Q: What does DD-PBE0 on HSE06 geometries give for a vanadium-on-Al substitution in α-aluminum(III) oxide (charge -1, spin 3/2, about C3 symmetry, nucleus: Al with 6 O at 1.81 to 1.98 Å, 3.52 Å from the atom with the most spin, mean of 3 alike) (remark: the isotropic part lacks core polarization)?
A: The isotropic ²⁷Al HFCC is 2.96 MHz and the ²⁷Al anisotropic hyperfine constant b (A∥ = a + 2b) is 0.55 MHz.

Task: estimate the DD-PBE0 on HSE06 geometries result for Hf on Al's site in wurtzite AlN (P63mc) (charge 0, spin 1/2, about Cs symmetry, nucleus: Al with 4 N at 1.87 to 1.90 Å, 5.27 Å from the atom with the most spin) (remark: the isotropic part lacks core polarization).
Answer: isotropic ²⁷Al HFCC 17.5 MHz and ²⁷Al anisotropic hyperfine constant b (A∥ = a + 2b) 0.94 MHz